{"formula": "VS (vanadium(II) sulfide)", "sg": "P-6m2", "case": "on the lattice of TiS", "xc": "PBEsol", "basal-plane ρe-ph at 300 K [μΩ-cm]": 29.69, "c-axis electron-phonon resistivity at 300 K [μΩ-cm]": 15.71, "electron-phonon coupling strength λ": 0.331, "mean free path of electrons at 300 K [nm]": 4.332}
{"formula": "BaZnCu", "sg": "P-6m2", "case": "on the lattice of BaAuCu", "xc": "r2SCAN", "basal-plane ρe-ph at 300 K [μΩ-cm]": 22.75, "c-axis electron-phonon resistivity at 300 K [μΩ-cm]": 34.16, "electron-phonon coupling strength λ": 0.514, "mean free path of electrons at 300 K [nm]": 5.869}
{"formula": "CaTaIr2Al", "sg": "I-4m2", "case": "on the lattice of CaZrIr2Al", "xc": "r2SCAN", "basal-plane ρe-ph at 300 K [μΩ-cm]": 48.69, "c-axis electron-phonon resistivity at 300 K [μΩ-cm]": 41.54, "electron-phonon coupling strength λ": 0.505, "mean free path of electrons at 300 K [nm]": 3.716}
{"formula": "9R copper", "xc": "PBEsol", "basal-plane ρe-ph at 300 K [μΩ-cm]": 1.911, "c-axis electron-phonon resistivity at 300 K [μΩ-cm]": 1.842, "electron-phonon coupling strength λ": 0.128, "mean free path of electrons at 300 K [nm]": 37.87, "expt.": "Cu (Fm-3m): electron–phonon coupling constant = 0.08 (femtosecond pump-probe reflectivity); Cu (cubic, Fm-3m): resistivity = 1.68 μΩ cm (293 K); Cu (fcc, Fm-3m): resistivity = 1.68 μΩ cm (273 K)"}
{"formula": "Y2Rh3Al", "sg": "R-3m", "xc": "r2SCAN", "basal-plane ρe-ph at 300 K [μΩ-cm]": 29.20, "c-axis electron-phonon resistivity at 300 K [μΩ-cm]": 12.07, "electron-phonon coupling strength λ": 0.290, "mean free path of electrons at 300 K [nm]": 8.525}
{"formula": "V2PdN", "sg": "P63/mmc", "case": "on the lattice of Ti2PdN", "xc": "r2SCAN", "basal-plane ρe-ph at 300 K [μΩ-cm]": 24.94, "c-axis electron-phonon resistivity at 300 K [μΩ-cm]": 39.08, "electron-phonon coupling strength λ": 0.451, "mean free path of electrons at 300 K [nm]": 3.854}
{"formula": "La2SbSe", "sg": "R-3m", "case": "on the lattice of La2AsSe", "xc": "PBEsol", "basal-plane ρe-ph at 300 K [μΩ-cm]": 24.42, "c-axis electron-phonon resistivity at 300 K [μΩ-cm]": 21.68, "electron-phonon coupling strength λ": 0.267, "mean free path of electrons at 300 K [nm]": 9.024}
{"formula": "L10 AgPd", "case": "1 + 1 superlattice", "xc": "r2SCAN", "basal-plane ρe-ph at 300 K [μΩ-cm]": 2.098, "c-axis electron-phonon resistivity at 300 K [μΩ-cm]": 2.045, "electron-phonon coupling strength λ": 0.108, "mean free path of electrons at 300 K [nm]": 53.72}